First-principles data

r2SCAN ΔSCF on r2SCAN+rVV10 geometries gives a surface Hf atom (bonded to 5 O, and to O of the adsorbate; 0.8 Å below the adsorbate-free surface's top heavy atom) beside reacted O3 (split into O2 (on Hf) and O (on Hf and O)) on clean m-HfO₂(001) (areal coverage of 0.95 per square nanometer) (remark: its lab check passed, but had no case like this; the surface is metastable, as it has a lower form; other products may be lower; less sure for a transition metal in a compound) a Hf 4f7/2 relative binding energy (substrate line set to zero) of -0.11 eV, a ΔBE_initial(Hf 4f7/2) vs. substrate peak of -0.28 eV and a Hf 4f7/2 XPS shift due to final-state effects, measured from the substrate's own peak of 0.17 eV. HSE06 ΔSCF on r2SCAN+rVV10 geometries gives a Hf atom (in C8H21HfO4; bonded to 4 O, and to 2 O of the surface) of reacted Hf(OEt)4 (turned into C8H21HfO4 (with H from the slab, on O)) on α-cristobalite SiO2(101) with 4.9 single silanols per nm² (coverage 0.61 per nm²) (remark: not checked against measurements; other products may be lower; less sure for a transition metal in a compound) a core-level Hf 4f7/2 binding-energy shift (relative to Hf bonded to 4 O in gaseous Hf(OEt)4) of 0.05 eV.